Calculated properties

When SrCu in P63/mmc is calculated with rev-vdW-DF2, the magnetic moment per atom is 0.00 μ_B/atom. When NbIrMoS7 in No. 12 (non-spin-polarized) is calculated with r2SCAN+D4, the V/N is 18.4 Å^3/atom. When LaAu2Al3 in No. 12 is calculated with r2SCAN meta-GGA, the V/N is 20.0 Å^3/atom. We ran r2SCAN meta-GGA on the (001) facet of NaGdO2 in No. 141 and found that its specific surface energy is 0.79 J/m^2. When BaMg2Cl6 in P-31m is calculated with r2SCAN+rVV10, the K0 is 35 GPa. When Tl2Mn3F8 in No. 65 is calculated with r2SCAN+U, the shear modulus μ is 25 GPa and the modulus of elasticity is 67 GPa. When the (101) facet of TaRh in No. 123 is calculated with r2SCAN meta-GGA, the energy of oxygen adsorption with the regularized-restored SCAN (r²SCAN) functional is -2.437 eV. When the (111) facet of HfNiSn half-Heusler (non-spin-polarized) is calculated with r2SCAN+rVV10, the specific surface energy is 2.20 J/m^2. When the (311) surface of Fe2NiGa in F-43m is calculated with r2SCAN meta-GGA, the specific surface energy is 2.17 J/m^2. We ran r2SCAN meta-GGA on Bi8Te3 in No. 166 and found that its V/N is 36.3 Å^3/atom. We ran RPBE on the (013) facet of Pt3SnBi5 in No. 10 and found that its RPBE-calculated oxygen adsorption energy ΔE_O* is 1.05 eV, its ΔE_CO* (RPBE) is -0.82 eV and its RPBE adsorption energy of O relative to that of CO is 1.87 eV. When the (11-21) surface of HoPdSn in P-62m is calculated with r2SCAN meta-GGA, the specific surface energy is 1.11 J/m^2.